First-principles data

At the SevenNet-0 (machine-learned potential) level, Sc substituting for Zr (Sc_Zr) in Zr₃Au₂Al (space group Fd3̄m) (1 in 12) shows a substitution energy E_sub of -0.3 eV.

According to SevenNet-0 (machine-learned potential), Al substituting for Nb (Al_Nb) in Nb₃Ir (space group Pm3̄n) (1 in 24) has a substitution energy E_sub of -0.2 eV.

At the rev-vdW-DF2 level, B substituting for N (B_N) in delta′-NbN (1 in 18) (remark: doubtful: it includes the strain energy of another functional's geometry) shows a substitution energy E_sub of 2.0 eV.

According to DFT-r2SCAN, Cl substituting for Se (next to 1 Mg and 3 Zn) in MgZnSe2 (space group P3m1) (1 in 18) (remark: doubtful) has a substitution energy E_sub of 1.3 eV.

According to DFT (LDA), Pd substituting for Ni (Pd_Ni) in SrNi₂Al₉ (space group P6/mmm) (1 in 12) (remark: doubtful: it includes the strain energy of another functional's geometry) has a substitution energy E_sub of 0.0 eV.

According to DFT-HSE06, Au substituting for Pt (Au_Pt) in LaIrPtGa₂ (space group Cmme) (1 in 6) (remark: doubtful: it includes the strain energy of another functional's geometry) has a substitution energy E_sub of 1.1 eV.

According to vdW-DF2, La substituting for Sr (La_Sr) in Ba₅Sr₄Ca₄ (space group P1̄) (1 in 8) (remark: doubtful: it includes the strain energy of another functional's geometry) has a substitution energy E_sub of 0.2 eV.

At the N12 level, Pb substituting for Nb (Pb_Nb) in Nb₃Al₂C (space group P4₁32) (1 in 24) (remark: doubtful: it includes the strain energy of another functional's geometry) shows a substitution energy E_sub of 4.8 eV.